Within PBEsol, a rutile TiO2/GeO2 (001) superlattice (repeating sequence of 7 then 1 cation planes, unstressed cell) (remark: not checked against measurements) is found to have an energy with respect to 0.875 rutile TiO2 + 0.125 rutile GeO2 of 28.4 meV per formula unit.

a rutile cell of 8 TiO2 formula units in which germanium replaces 1 of the titanium atoms (fully relaxed) was studied in r2SCAN+rVV10 (remark: not checked against measurements), where its energy with respect to 0.875 rutile TiO2 + 0.125 rutile GeO2 equals 30.5 meV per formula unit.